Computed values

- Ga vacancy with added 3 H near the interface of amorphous Al2O3 on β-Ga2O3(-201), interface 1, 2.3 Å deep in β-Ga₂O₃: hybrid DFT (HSE06) (remark: one site in one model; not checked against measurements) binding energy (positive if bound) relative to 3 separate atoms of interstitial H 4.3 Å into the β-Ga2O3 (Fermi level at mid-gap of β-Ga2O3) 5.36 eV, binding energy (positive if bound) relative to 3 separate atoms of interstitial H 4.3 Å into the β-Ga2O3 (Fermi level at the CBM of β-Ga2O3) 5.48 eV